Calculated properties

intermetallic Sn3Cu2In (space group No. 187) by HSE03 => computed VBM–CBM gap 0.00 eV